{"formula": "Ba2YRhO6", "sg": "Fm-3m", "xc": "hybrid DFT (HSE06)", "computed E_g^dir [eV]": 1.35}
{"formula": "MnNiSi", "sg": "Pnma", "xc": "DFT (r2SCAN)", "resistivity × MFP, worst axis [×10⁻¹⁶ Ω m²]": 28.8, "transport spin polarisation [%]": 79}